First-principles data

compound	space group	system	functional	remark	result
ordered Mg0.375Zn0.625S0.875Se0.125	No. 156	point defect Cd_Zn (site 5 of 5), 1 out of 15	PET-OMat-S (machine-learned potential)	-	substitution energy 0.33 eV
CoPd2Ni5	No. 71	(001) slab, film thickness 22.5 Å	DFT-PBEsol	-	computed bandgap 0.00 eV
Mg5Au3	No. 193	point defect Li_Mg (8-fold site), 1 out of 20	LAK	doubtful	DOS near EF (about ±0.4 eV) 0.294 states/eV per atom
MnP-type IrSi	-	(010) slab, film thickness 8.1 Å	DFT (LDA)	-	computed bandgap 0.00 eV
Ba2TiRuO6	P4/mmm	N substituting for O (next to 2 Ru), 1 in 18	DFT-HSE06	doubtful: it includes the strain energy of another functional's geometry	substitution energy 1.80 eV
Pt2PdSe6	No. 162	-	r2SCAN+D3(BJ)	-	volume 20.3 Å^3/atom
MnAu2Al	No. 123	-	HSE12s	not the ground state	DOS near EF (about ±0.4 eV) 0.271 states/eV per atom; spin polarisation in the vicinity of the Fermi level -20.04 %; largest local spin magnetic moment μ_spin 4.566 Bohr magnetons
YSeF	No. 11	point defect P_Se (site 1 of 4), 12.5% P substitution	RS-DDH	doubtful	net spin magnetization integrated over the cell 0.333 Bohr magnetons; largest local spin magnetic moment μ_spin 0.093 Bohr magnetons
RbLiSe	P4/nmm	neutral Li-on-Se antisite, 24-atom cell, from the pure elements	DFT-PBEsol	-	formation energy E_f 5.43 eV
Sc6TaO12	No. 148	(11-20) slab, film thickness 9.2 Å	DFT-r2SCAN	-	computed bandgap 3.81 eV
Lu2Si2O7	No. 14	-	vdW-DF2	doubtful: it includes the strain energy of another functional's geometry	formation energy -3.47 eV per atom
Ti4Co3Ni	No. 38	-	DFT-PBEsol	-	S-wave velocity of the polycrystalline material 2.726 km/s; ΘD (elastic) 390.0 K
Rb2TeBr6	No. 87	point defect I_Br (1-fold site), 1 out of 24	PET-OMat-S (machine-learned potential)	-	substitution energy 0.46 eV
La2Sn2O7	Fd-3m	Cd substituting for Sn, 1 in 8	vdW-DF-C09	doubtful: it includes the strain energy of another functional's geometry	substitution energy 4.68 eV
InGa2TeSe2	No. 8	-	r2SCAN+D3(BJ)-ATM	-	CBM effective mass 0.14 m_e
CsRbPb2Bi2	Imm2	(010) surface, 14.0 Å film	DFT-HSE06	-	computed bandgap 0.96 eV